{"compound": "Y2Sc2InN5", "space_group": "No. 12", "system": "neutral Sc_Y defect, 30-atom cell, from the pure elements", "method": "LDA", "remark": "doubtful: it includes the strain energy of another functional's geometry", "formation energy [eV]": -0.2}
{"compound": "tetragonal zirconium trialuminide", "system": "neutral Zr_Al defect (site 1 of 3), 40-atom cell, Al-rich", "method": "rev-vdW-DF2", "remark": "doubtful: it includes the strain energy of another functional's geometry", "formation energy [eV]": 3.9}
{"compound": "MnP-type PdGe", "space_group": "Pnma", "system": "neutral Ge-on-Pd antisite, 32-atom cell, Ge-rich", "method": "PBEsol", "formation energy [eV]": 1.4}
{"compound": "beta-V2O5", "space_group": "P21/m", "system": "neutral O interstitial, 28-atom cell, O-rich", "method": "PBE+D3(BJ)", "formation energy [eV]": 1.0}
{"compound": "CsK3Cl4", "space_group": "No. 221", "system": "neutral Vac_Cl defect (next to 6 K), 32-atom cell, from the pure elements", "method": "PBE", "formation energy [eV]": 4.4}
{"compound": "WMoTe4", "space_group": "P-3m1", "system": "neutral W interstitial, 36-atom cell, from the pure elements", "method": "PET-MAD-S 1.6 (machine-learned potential)", "remark": "doubtful: it includes the strain energy of another functional's geometry", "formation energy [eV]": 2.9}
{"compound": "AlBNAs", "space_group": "No. 8", "system": "neutral Al_As defect, under -1.5% of biaxial strain in the (10-10) plane (on the ordered crystal's own axes), 36-atom cell, from the pure elements", "method": "r²SCAN", "remark": "doubtful: it includes the strain energy of another functional's geometry", "formation energy [eV]": 2.8}
{"compound": "MgZnSSe", "space_group": "No. 156", "system": "neutral Vac_Mg defect (next to 1 S and 3 Se), 48-atom cell, from the pure elements", "method": "AM05", "remark": "doubtful: it includes the strain energy of another functional's geometry", "formation energy [eV]": 4.8}